[RPBE] Y5Ir2In4(010) surface (space group Pbam): adsorption energy of C by RPBE = 1.216 eV, adsorption energy of CH3 by RPBE = -0.25 eV, adsorption energy of C less that of CH3 by RPBE = 1.47 eV
[RPBE] VFe14Ge(110) surface (space group Pm-3m), slab: large: adsorption energy of C by RPBE = 1.03 eV, adsorption energy of O by RPBE = -1.20 eV, adsorption energy of C less that of O by RPBE = 2.22 eV
[RPBE] Ce2Ni5Cu5(001) surface (space group Pmmm), slab: large: adsorption energy of C by RPBE = 2.32 eV, adsorption energy of O by RPBE = -2.29 eV, adsorption energy of C less that of O by RPBE = 4.616 eV
[RPBE] WC-type molybdenum phosphide(10-11) surface: adsorption energy of C by RPBE = 2.14 eV
[RPBE] Tb3Ni2B2N3(001) surface (space group I4/mmm): adsorption energy of C by RPBE = 3.00 eV
[RPBE] FeCuAl (space group P4/nmm), (110) surface: adsorption energy of C by RPBE = 1.76 eV
[RPBE] MoSi2-type Ti2Pd(110) surface: adsorption energy of C by RPBE = 0.11 eV
[RPBE] La2IrZn3(20-1) surface (space group Cm): adsorption energy of C by RPBE = 2.18 eV
[RPBE] HoRuGe(101) surface (space group Pnma): adsorption energy of C by RPBE = 1.56 eV
[RPBE] Ag2ZnSiTe3S (space group Cm), (010) surface: adsorption energy of C by RPBE = 4.10 eV
[RPBE] CaNi2Si2(103) surface (space group I4/mmm): adsorption energy of C by RPBE = 3.148 eV, adsorption energy of CH3 by RPBE = 0.41 eV, adsorption energy of C less that of CH3 by RPBE = 2.74 eV
[RPBE] Zr2CoCuSn2(10-12) surface (space group P3m1): adsorption energy of C by RPBE = 1.35 eV
[RPBE] TcCo2Ga4(01-15) surface (space group R-3m): adsorption energy of C by RPBE = 2.33 eV
[RPBE] Mn3FeCo4(110) surface (space group P4/mmm), slab: large: adsorption energy of C by RPBE = 1.13 eV, adsorption energy of O by RPBE = -0.89 eV, adsorption energy of C less that of O by RPBE = 2.03 eV
[RPBE] zinc-blende ZnPo(110) surface (remark: relaxed again to a volume 8% larger than its try's): adsorption energy of C by RPBE = 5.05 eV
[RPBE] ZrTi2Co (space group Cmcm): adsorption energy of C by RPBE = 0.18 eV
[RPBE] Re3B(010) surface (space group Cmcm): adsorption energy of C by RPBE = 1.58 eV
[RPBE] Lu4MnS7(001) surface (space group C2/m): adsorption energy of C by RPBE = 3.90 eV
[RPBE] triiron tetraselenide(001) surface (space group C2/m), slab: large: adsorption energy of C by RPBE = 3.37 eV, adsorption energy of O by RPBE = -0.13 eV, adsorption energy of C less that of O by RPBE = 3.50 eV
[RPBE] Mn5Co3(221) surface (space group Cmmm), slab: large: adsorption energy of C by RPBE = 1.46 eV, adsorption energy of O by RPBE = -1.16 eV, adsorption energy of C less that of O by RPBE = 2.62 eV
[RPBE] Nb4VNi4P4(231) surface (space group I4/m), slab: large: adsorption energy of C by RPBE = 1.62 eV, adsorption energy of O by RPBE = -2.03 eV, adsorption energy of C less that of O by RPBE = 3.65 eV
[RPBE] Pd4Zn3Al (space group I4/mmm), (114) surface: adsorption energy of C by RPBE = 3.681 eV, adsorption energy of CH3 by RPBE = 1.03 eV, adsorption energy of C less that of CH3 by RPBE = 2.65 eV
[RPBE] DyNiGe(101) surface (space group Pnma): adsorption energy of C by RPBE = 2.54 eV
[RPBE] CrB-type YCo(010) surface, slab: large: adsorption energy of C by RPBE = 1.73 eV, adsorption energy of O by RPBE = -1.83 eV, adsorption energy of C less that of O by RPBE = 3.56 eV